Crystal, Symmetry, Theory, Remark, Bulk modulus K [GPa]
Rh₇Pt, Fm-3m, PET-OMAD-S (machine-learned potential), -, 283
FeCu₃, P4/mmm, EAM (force field), doubtful, 130
ordered Hg₀.₄Cd₀.₆, C2/m, GGA-PBEsol, -, 52
Sr₂AuCu, Fm-3m, GGA-PBEsol, -, 40
TaIr₇, Fm-3m, HSE, -, 376
Cd₂Mg₃ZnSe₆, P1, GGA-PBEsol, -, 51
AgNb₂B₆, P6/mmm, PET-OMAD-S (machine-learned potential), -, 237
Ta2SiGe3, Cm, GGA-PBEsol, -, 170
SiGe3O8, C2, PET-OMAD-S (machine-learned potential), -, 18
Zr₆AuP₂, P-62m, PET-OMat-S (machine-learned potential), -, 126
SrZrN₂, R-3m, GGA-PBEsol, -, 163
HfSi₂Ge₃N₈, C2/m, GGA-PBEsol, -, 232
D022 TaPt₃, I4/mmm, HSE, -, 293
chalcopyrite MgSiAs₂, -, GGA-PBEsol, -, 63
ordered Sc₀.₂₅In₀.₅Al₀.₂₅N, R-3m, GGA-PBEsol, -, 204
Rb₃BiF₆, R3, SevenNet-l3i5 (machine-learned potential), -, 25